Calculated properties

InGaZnO₄ (amorphous, bare surface), surface Zn atom (bonded to 3 O, and to O of the adsorbate; 0.7 Å below the adsorbate-free surface's top heavy atom; one of 3 alike) beside reacted Si(OEt)4 (split into C6H15O3Si (on O and Zn) and C2H5O (on Zn)), adsorbed at an areal density of 0.86/nm²
functional: r²SCAN+rVV10
remark: one small patch, and a learned potential made the glass; other products may be lower
smallest bonded Zn–O distance: 1.88 Å
longest Zn–O bond length: 2.05 Å
interatomic distance of the Zn-O bond (substrate to adsorbate): 1.93 Å

bare wurtzite ZnO(10-10), surface Zn atom (bonded to 3 O, and to N of the adsorbate; 0.1 Å above the adsorbate-free surface's top heavy atom; one of 3 alike) beside the adsorbed product of the step Hf(NMe2)3* → Hf(NMe2)2* + NMe2* (earlier: Hf(NMe2)4 dissociates at its bond to NMe2), coverage 0.75 per nm²
functional: r²SCAN+rVV10
remark: the product may have lower forms
smallest bonded Zn–O distance: 1.95 Å
longest Zn–O bond length: 2.02 Å
interatomic distance of the Zn-N bond (substrate to adsorbate): 2.05 Å